First-principles data

We ran DFT-r2SCAN on As3Ga5S3 (Pmm2) (remark: without LO-TO splitting) and found that its ω_max(Γ) is 411 1/cm.